First-principles data

formula	symmetry	system	method	remark	result
Cu4In4SeS7	Imm2	-	WC	doubtful: the gap is so narrow that the bands may be crossed or inverted	calculated energy gap 0.06 eV
Sb3AsS6	-	point defect Vac(S)^{×} (site 5 of 6) in a sheet, 40-atom cell, from the pure elements	DFT (r2SCAN)	doubtful: it includes the strain energy of another functional's geometry	E_form 1.30 eV
ScPd4Au3(100)	I4/mmm	10.2 Å film	DFT (r2SCAN)	-	density of states within about 0.2 eV of the Fermi energy 0.267 states/eV per atom
CuSnO2	P4mm	-	TM	doubtful: it includes the strain energy of another functional's geometry	ΔE_mix vs. P4/nmm SnO and P4/nmm CuO 52.62 meV per atom
Mg3Zn4S7	Cm	neutral Zn vacancy (site 2 of 4), 42-atom cell	DFT (r2SCAN)	-	cell spin magnetic moment 2 μ_B; highest spin magnetic moment among all atomic sites 0.292 μ_B
Rh	Fm-3m	Al substituting for Rh, 1 in 27	PET-OMAD-S (machine-learned potential)	-	energy of substitution -1.74 eV
ZrPt7Ge2(100)	I4/mmm	4.0 Å film	hybrid DFT (HSE06)	-	calculated energy gap 0.00 eV
TiCuAl2	Cm	-	r2SCAN+SOC	-	density of states within about 0.4 eV of the Fermi energy 0.609 states/eV per atom
ordered Cd0.375Zn0.625Te	Pmm2	point defect Zn(Te)^{×} (site 2 of 6), 32-atom cell	DFT (LDA)	-	calculated energy of the lowest unoccupied state relative to the highest occupied state 0.000 eV
Sr2AgCu3P4	P-4m2	neutral Cu-on-P antisite (site 1 of 3), 30-atom cell, from the pure elements	MACE-MPA-0 (machine-learned potential)	-	E_form 0.39 eV
ZrTiSi	P4/nmm	point defect N(i)^{×}, 24-atom cell	vdW-DF-cx	-	density of states within about 0.4 eV of the Fermi energy 0.695 states/eV per atom
ordered Sc0.25In0.5Al0.25N(100)	I-4	4.8 Å film	MS0	-	E_vac − E_VBM 4.29 eV